Calculated properties

Task: estimate the r2SCAN result for NaLiMgSn in P4/nmm (NM calculation).
Answer: ΔH_f -0.34 eV per atom

Q: What does r2SCAN give for ZrNiBC in P4/nmm?
A: The calculated density is 6.73 g cm⁻³, the energy relative to the most stable decomposition products is -14 meV atom⁻¹, the cohesive energy per atom is 6.74 eV per atom and the N(E_F) is 0.47 per eV per atom.

Task: estimate the r2SCAN result for Ba3SrCuO5 in Cmcm.
Answer: largest local moment 0.48 μ_B, μ_0M_s 0.00 T and min(E_non-FM) − E_FM -78 meV per magnetic atom

Task: estimate the r2SCAN result for Cu₇Mn₂O₈ in C2/m.
Answer: cell volume per atom 12.2 Å³ per atom

Q: What does r2SCAN+U give for Ba₂CeMoO₆ in I4/m?
A: The largest local moment is 1.06 μ_B, the μ_0M_s is 0.00 T and the min(E_non-FM) − E_FM is -24 meV per magnetic atom.

Task: estimate the r2SCAN result for LaPtP in I4₁md.
Answer: net magnetic moment μ 0.00 Bohr magnetons per atom

Task: estimate the r2SCAN result for BaSmIr in Pnma (remark: 4f moments left out).
Answer: net magnetic moment μ 0.00 Bohr magnetons per atom

Task: estimate the r2SCAN+U result for BaNiOsO₆ in P312.
Answer: ΔH_f -1.66 eV per atom

Q: What does r2SCAN give for Sr₂As₂O₃Se₂ in Fdd2?
A: The cell volume per atom is 21.1 Å³ per atom.

Task: estimate the r2SCAN result for Ba7NiIn2 in Imm2.
Answer: ΔH_f -0.17 eV per atom

Q: What does r2SCAN+U give for MnFeAlO4 in Imma?
A: The largest local moment is 4.14 μ_B, the μ_0M_s is 0.00 T and the min(E_non-FM) − E_FM is -50 meV per magnetic atom.

Q: What does r2SCAN+U give for VMoF6 in Imma?
A: The calculated density is 2.84 g cm⁻³ and the energy relative to the most stable decomposition products is 25 meV atom⁻¹.